amorphous In-Zn oxide (In:Zn = 5:1), O atom (bonded to 2 In and 1 Zn; to 3 In and 1 Zn without the defect; 3.12 Å from the defect) at an O vacancy holding one H (charge +1; as H on metal; the missing O was bonded to 1 In and 2 Zn; nearest metals In at 1.8 Å, Zn at 2.1 Å, Zn at 2.7 Å, In at 3.6 Å and In at 3.6 Å) / LAK on r²SCAN geometries (remark: such values missed their lab check; a learned potential made the glass) / electric quadrupole coupling constant C_Q of the O-17 nucleus 4.04 MHz
coherent, periodic (110) multilayer of perovskite-phase SrTiO3 and CaHfO3, 1 and 1 cation planes in turn, stress-free, space group Ccc2 / HSE06 on r²SCAN+rVV10 geometries (remark: not checked against measurements) / theoretical Eg 4.73 eV
surface decomposition of Al(CH3)3Br* to Al(CH3)3* + Br* on the Al termination of Al3Ti(110) / rev-vdW-DF2 (remark: this method missed its lab check; only an estimate, as no saddle converged) / ETS − EIS, with the adsorbed reactant as initial state 0.22 eV
gaseous SnClBr3, name: tribromochlorotin / ωB97X-D3(BJ) / q_Hirshfeld(Sn) 0.47 e / q_Hirshfeld(Cl) -0.15 e / q_Hirshfeld per Br atom -0.10 e
bare Cu(111) surface, reaction [C6H6N]* + Hf(MeCp)2Me(OMe) → Me* + [C6H6N]Hf(MeCp)2(OMe) (Hf(MeCp)2Me(OMe) = methoxo(methyl)bis(methylcyclopentadienyl)hafnium) at a full inhibitor layer of aniline (bound by aniline → C6H6N* + ½ H2; 5.4 per nm²), less one molecule per cell,, A = 1.48 nm² per cell / r²SCAN+rVV10 (remark: not checked against measurements; a surface atom is drawn up, over an unknown barrier) / reaction energy before product desorption, relative to the separated reactants 1.12 eV
wurtzite GaN containing 4.17 at.% boron relative to total cations, (0001) film, 0% biaxial strain, one Ga46B2N48 SQS / r²SCAN+rVV10 / average effective coordination number of Ga 4.0 / d_mean(Ga), bond length 1.941 angstrom / average effective coordination number of B 4.0 / d_mean(B), bond length 1.656 angstrom / average effective coordination number of N 3.8 / d_mean(N), bond length 1.916 angstrom
pristine Mo(110), P atom (bonded to 4 Mo of the surface) of reacted PCl3 (split into P (on Mo) and 3 × Cl (on Mo)), surface coverage 0.89 nm⁻² / r²SCAN ΔSCF on r²SCAN+rVV10 geometries (remark: its lab check passed, but had no case like this; other products may be lower) / Fermi-referenced P 2p3/2 XPS binding energy calibrated to a single measured peak 127.94 eV
non-crystalline In–Ga–Zn oxide with [In]:[Ga]:[Zn] = 2:1:1, O atom (bonded to 2 Ga and 1 Zn at 1.87 to 2.05 Å), pristine structure from quench run 4 / r²SCAN with semicore states (remark: such values missed their lab check; a learned potential made the glass) / electric quadrupole coupling constant C_Q of the O-17 nucleus 4.68 MHz
Ge–H bond cleavage in the germanium cluster model GeH(GeH3)2-H by OH⁻ in aqueous solution, 1 M etchant, +3 explicit H2O, direct reaction, no adduct formed / ωB97M-V/C-PCM//B3LYP-D4 (remark: this method missed its lab check; rough, as its top isn't a saddle; ωB97M-V's barriers for Ge and SiGe are far above those from measured etch rates) / Δ‡G at 25 °C (greatest increase from the reactants or any preceding local minimum) 134.0 kJ mol⁻¹ / decadic logarithm of the Eyring–Polanyi rate per bond in s⁻¹ at 25 °C with etchant at 1 mol dm⁻³ -10.7
CH3NC(CH3)NC/Ni(111) / rev-vdW-DF2 (remark: this method missed its lab check) / E_f [CH4(g)/NH3(g)/H2(g) reference] 4.15 eV
a-HfO2-coated a-InGaZn4O7, O atom (bonded to 2 Zn at 2.02 to 2.12 Å, 1 Hf at 2.10 Å and 1 In at 2.34 Å; 2.7 Å from the defect's centre; 1.0 Å into the amorphous InGaZn4O7 from the interface) at an O vacancy with added F (charge +1; 0.3 Å into the amorphous InGaZn4O7 from the interface) in a stack / r²SCAN ΔSCF on HSE06 geometries (remark: atoms' shifts narrowly missed their lab check; one small model of the interface) / O 1s core-level shift relative to the same atom in the defect-free structure 0.47 eV
wurtzite AlN alloyed with Mg and Si at 16.7% and 16.7% of the cation sites, respectively, (0001) monodomain film, in-plane biaxial strain +3%, a single quasi-random Al32Mg8Si8N48 configuration / r²SCAN+rVV10 (remark: this method missed its lab check) / piezoelectric strain coefficient d33,f of a clamped thin film, normal to the film plane 7.91 pm/V
Ag in No. 225, vacancy-mediated jump of one Ta solute atom into an adjacent vacant Ag site, hop length 2.9 Å, hop vector (0, 0.5, 0.5) in units of the lattice vectors a, b, c / DFT (PBEsol) (remark: not checked against measurements; not relaxed in its magnetic state) / energy barrier Eb 0.96 eV
amorphous Si3N4 surface with 4.3 NH2 nm⁻² and 4.3 NH nm⁻², reaction [C5H7O2]* + Hf(NO3)4 → NO3* + [C5H7O2]Hf(NO3)3 at a full inhibitor layer of acetylacetone (enol) (bound by Hacac + NH2* → C5H7O2* + NH3; 3.4 per nm²), less one molecule per cell,, A = 1.16 nm² per cell / rev-vdW-DF2//r²SCAN+rVV10 (remark: not checked against measurements; its edge-sharing tetrahedra may be unusually reactive; one patch of a glass that a learned potential made; the slab has a lower form) / reaction energy before product desorption, relative to the separated reactants -1.37 eV
glassy In2O3, O atom (neighbours In at 2.08 Å (which has 5 O), In at 2.13 Å (5 O), In at 2.38 Å (6 O), In at 2.64 Å (6 O); 3.89 Å from the defect) at an O vacancy (charge 0; the missing O was bonded to 4 In; nearest metals In at 1.8 Å, In at 2.2 Å, In at 2.9 Å, In at 3.0 Å and In at 3.1 Å) / LAK on r²SCAN geometries (remark: such values missed their lab check; a learned potential made the glass; it may ionize in a larger cell; includes a lasting rearrangement of the glass; the sign means little, as η is near 1) / electric quadrupole coupling constant C_Q of the O-17 nucleus -3.95 MHz / quadrupole asymmetry parameter η 0.90
monoclinic O2Zr in No. 14, complex of carbon substituting for oxygen and hydrogen in an interstitial position, charge 0, spin 1/2, on the O site with 3 Zr at a mean 2.09 Å, about C1 symmetry, nucleus: C with 1 H at 1.10 Å and 3 Zr at 2.20 to 2.33 Å, part of the defect and with the most spin / hybrid DFT (HSE06) (remark: this charge is never the stable one) / ¹³C isotropic hyperfine parameter a_iso 50.2 MHz / anisotropic ¹³C HFC A_aniso (A∥ = A_iso + 2A_aniso) 62.9 MHz / spin density integrated over the atom's Voronoi cell 0.686 electrons / spin-up minus spin-down s occupation in the atom's PAW sphere 0.020 electrons / local p-channel spin population (PAW-sphere projection) 0.357 electrons
amorphous HfO2 with 6.7 F per nm², C atom (bonded to 3 H and N; one of 2 alike) of intact adsorbed SiMe3(NMe2), coverage 0.84 per nm² / PBEsol ΔSCF on r²SCAN+rVV10 geometries (remark: not checked against measurements; one small patch, and a learned potential made the glass; the surface is metastable, as it has a lower form) / C 1s binding energy shift vs. C bound to 3 H and N in gas-phase DMATMS 0.15 eV
planar layered-hexagonal AlN, constrained flat, in-plane lattice fixed to that of wurtzite (0001) at -3% biaxial strain / r²SCAN+rVV10 / cell volume per cation 17.94 Å^3 / c/a 1.518 / half the trace of the in-plane stress tensor (tensile positive) -62.6 GPa
W(110), with half a layer of O in threefold hollows (2×1), reaction Hf(NMe2)4 → C8H23HfN4* + H* (by C-H scission, on the surface's metal atoms; Hf(NMe2)4 = tetrakis(dimethylamido)hafnium), 1.13 nm² cell, gas at 10 Pa / transition-state theory on r²SCAN+rVV10 (remark: this method missed its lab check on sticking probabilities; the adsorbed molecule has a nearly broken bond; with estimated vibrations) / Arrhenius activation energy at 250 °C, relative to the adsorbed state 0.64 eV / log10 of the pre-exponential factor for the reaction from the adsorbed state in s⁻¹ at 250 °C 13.1 / log10(k/s⁻¹) from the adsorbed state at 250 °C 6.9
gas-phase dissociative electron attachment e⁻ + SbMe2(iPr) → SbMe2 + iPr⁻ / B2GP-PLYP-D3(BJ)//ωB97X-D3(BJ) (remark: not checked against measurements) / thermodynamic threshold energy at 0 K 2.56 eV
single S atom on freestanding graphene with a pore formed by removing one C₆ ring and replacing the 6 edge atoms with N, atom at the site where it lands / HSE06-D3(BJ) on r²SCAN+rVV10 geometries (remark: the spin state depends on the k-mesh) / net spin magnetic moment μs 2 μ_B
reaction C2* → 2 C* on CoAl(110) / non-spin-polarized r²SCAN+rVV10//rev-vdW-DF2 in VASP (remark: the same calculation in rev-vdW-DF2 missed its lab check; these minima needn't be the lowest) / intrinsic forward barrier from the minimum immediately before the transition state 0.769 eV / activation energy for the back reaction from the local minimum just after the saddle point 0.556 eV
the gas-phase reaction Y(iPr)3 → YH(iPr)2 + propene / CCSD(T)//PBE0-D3(BJ) (remark: not checked against measurements) / ΔH_rxn at 298 K 96.3 kJ mol⁻¹
gas-phase ion-pair formation e⁻ + WCp(CO)2(NO) → WCp(CO)2⁺ + NO⁻ + e⁻ / r²SCAN-D4//ωB97X-D3(BJ) (remark: not checked against measurements; a ground state's spin is unsure) / thermodynamic threshold energy at 0 K 11.17 eV
HF-mediated Ga–O bond scission in [Ga(OH)3–OSi(OH)3]⁻ (Ga silicate cluster model) in water, 3 added explicit waters, c(etchant) = 1 mol/L, via initial addition of the new group to the metal / ωB97M-V/SMD//B3LYP-D4 (remark: this method missed its lab check; the change with temperature is unreliable; the metal has fewer neighbors than in many solids, so may react far more easily than its film; the metal may hold too few waters; ωB97M-V's barriers on metals are below measured ones; forms with a further bridge, which can be much lower, were left out) / Δ‡G at 80 °C (greatest increase from the reactants or any preceding local minimum) 58.7 kJ mol⁻¹ / decadic logarithm of the Eyring–Polanyi rate per bond in s⁻¹ at 80 °C with etchant at 1 mol dm⁻³ 4.2
theta-Al2O3, complex of nitrogen substituting for oxygen and the aluminum vacancy, most stable geometry for each charge state / DFT (r2SCAN) (remark: not checked against measurements) / transition level (2−/0) above Ev 1.70 eV / linear pressure coefficient of ε(0/-2) − E_VBM -8 meV/GPa / d(EC − ET)/dp, 0/-2 level 53 meV/GPa
short-circuited metal-insulator-metal stack (metal: Ir(111), insulator: wurtzite AlN(0001)), single-domain film of 8 cation layers, sharp interfaces, fcc Ir electrodes strained to the film lattice, layer 1 at the interface P points away from / r²SCAN+rVV10 (remark: not checked against measurements) / LDOS at EF (cation plane 1) 0.011 per eV per cation / LDOS at EF (cation plane 2) 0.0011 per eV per cation / LDOS at EF (cation plane 3) 0.00013 per eV per cation / LDOS at EF (cation plane 4) 2.1e-05 per eV per cation / LDOS at EF (cation plane 5) 5.3e-05 per eV per cation / LDOS at EF (cation plane 6) 0.00052 per eV per cation
the gas-phase dissociative electron attachment e⁻ + SiH3(NiPr2) → SiH2(NiPr2) + H⁻ / r²SCAN-D4//ωB97X-D3(BJ) (remark: not checked against measurements) / thermodynamic threshold energy at 0 K 2.88 eV
F-terminated β-Ga2O3(010) (11.6 F/nm²), reaction Ga* + F* + HI(g) → GaI* + HF(g) at a top Ga atom (originally bonded to 3 F and 2 O), surface area of 1.37 nm² per cell / ωB97M-V//r²SCAN+rVV10 (remark: not checked against measurements; the surface is metastable, as it has a lower form) / energy change on ligand uptake -0.72 eV
non-crystalline In–Ga–Zn oxide with [In]:[Ga]:[Zn] = 3:1:2, O atom (bonded to 3 In and 1 Ga at 1.85 to 2.38 Å), pristine structure from quench run 6 / HSE06 on r²SCAN geometries (remark: such values missed their lab check; a learned potential made the glass) / electric quadrupole coupling constant C_Q of the O-17 nucleus 3.08 MHz
rock salt Al0.67Sc0.33N with B on 16.7% of the cation sites, stress-free, one quasi-random Al24Sc16B8N48 cell / HSE06 on r²SCAN+rVV10 geometries (remark: this method missed its lab check) / theoretical Eg (counting any defect levels) 2.73 eV
six-coordinated surface site of GaF3(01-12), reaction Ga(CH3)2* + F* → Ga vacancy + GaF(CH3)2(g) at a top Ga atom (originally bonded to 6 F), surface area of 2.01 nm² per cell / ωB97M-V//r²SCAN+rVV10 (remark: not checked against measurements; a state may be metastable) / desorption energy (E_des) of the etch product 3.27 eV